DFT results

B2 VRu
functional: r2SCAN
mean density of states in a window of roughly ±0.4 eV centred on E_F: 1.552 states/eV per atom

ZrRuNiIn in F-43m
functional: HSE06
mean density of states in a window of roughly ±0.2 eV centred on E_F: 0.613 states/eV per atom
Fermi-surface average of v_F: 4.479 10⁵ m/s

BaZrTe3 in Cmmm
functional: r²SCAN+D3(BJ)
mean density of states in a window of roughly ±0.2 eV centred on E_F: 0.078 states/eV per atom

VRhZn in P4/nmm, -2% biaxial strain in the (001) plane
functional: LDA (VWN)
remark: doubtful: the average over energy may be far from the value at the Fermi level itself, and can even change the other way
mean density of states in a window of roughly ±0.2 eV centred on E_F: 0.706 states/eV per atom

In3S2 in C2/m
functional: r²SCAN+SOC
average volume per atom: 24.8 A^3/atom

Zn3HgW2O8 in P1, uniaxially strained by +1.2% along [001]
functional: r2SCAN
average volume per atom: 14.1 A^3/atom

Al5As2P3 in R3m, (0001) biaxial strain, ε = +1.5%
functional: SCAN+rVV10
calculated direct gap E_g,dir: 2.501 eV

SnSi3 in P2/m
functional: r2SCAN
calculated bandgap energy: 0.27 eV

B3As2Sb in Imm2, -2.4% biaxial strain in the (010) plane
functional: r2SCAN
minimum optical phonon frequency ω_min at the Γ point (imaginary modes negative): 148.4 cm-1
average lattice thermal conductivity at 300 K: 314.4 W/(m K)
average lattice thermal conductivity of the isotopically pure crystal at 300 K: 386.2 W/(m K)

NbWVC3 in Amm2
functional: PET-MAD-S 1.6 (machine-learned potential)
G_VRH: 175.2 GPa
Hill-averaged Young's modulus: 431.2 GPa
Poisson's ratio (Voigt–Reuss–Hill average): 0.231
longitudinal sound velocity v_l (polycrystalline): 7.222 km/s
polycrystalline transverse sound velocity: 4.271 km/s
elastic-constant Debye temperature T_D: 643.6 K

Cs6AgAuO2 in P-6m2
functional: PBEsol
average volume per atom: 37.0 A^3/atom

NaAgGa2Te4 in I-4, (001) biaxial strain, ε = -2.25%
functional: HSE06
remark: without LO-TO splitting
ω_max(Γ): 207 cm-1

FePd4Au in Pmmm
functional: HSE06
average volume per atom: 15.1 A^3/atom

In3AlAs4 in R3m
functional: optB88-vdW
average volume per atom: 28.3 A^3/atom

CaY2SnO6 in R3, (10-10) biaxial strain, ε = +3%
functional: evGW0@r²SCAN
calculated direct gap E_g,dir: 5.665 eV

Ga3AlAsSb3 in Cm
functional: r2SCAN
average volume per atom: 27.4 A^3/atom